formula	space group	method	result
TiRh₄Zn₂In	P4/mmm	r2SCAN	ε_2^inter(3 eV) 21; ε_2^inter(5 eV) 8.4
Ca3RhSn	Fmmm	r2SCAN	ε_2^inter(3 eV) 8.7; ε_2^inter(5 eV) 5.6
Sr₃Cu₂Ge₄	C2/m	r2SCAN	ε_2^inter(3 eV) 10; ε_2^inter(5 eV) 6.2
Cu₅Zn₄	I4/mmm	r2SCAN	ε_2^inter(0.5 eV) 25; ε_2^inter(0.75 eV) 6.2; ε_2^inter(1 eV) 2.7; ε_2^inter(1.25 eV) 1.5; ε_2^inter(1.5 eV) 0.88; ε_2^inter(2 eV) 1.0
Ta₃WCr₈	P3m1	r2SCAN	ε_2^inter(0.5 eV) 90; ε_2^inter(0.75 eV) 60; ε_2^inter(1 eV) 37; ε_2^inter(1.25 eV) 36; ε_2^inter(1.5 eV) 35; ε_2^inter(2 eV) 37
Mg₃Zr₂In₃	Pmmm	r2SCAN	ε_2^inter(3 eV) 14; ε_2^inter(5 eV) 12
Ag₂AuZn	P4/mmm	r2SCAN	ε_2^inter(0.5 eV) 30; ε_2^inter(0.75 eV) 39; ε_2^inter(1 eV) 19; ε_2^inter(1.25 eV) 12; ε_2^inter(1.5 eV) 6.0; ε_2^inter(2 eV) 5.4
YbNi₄Tl	F4̄3m	r2SCAN	ε_2^inter(3 eV) 10; ε_2^inter(5 eV) 6.3